DFT-HSE06 run on SrMgAu2In2 (P-3m1, No. 164) finished: wavenumber of the lowest-lying optical phonon at the Brillouin zone centre (negative if imaginary) = 41.82 cm^-1
PET-OMat-S (machine-learned potential) run on In7N2P4As (R3m, No. 160) finished: volume = 24 Å^3/atom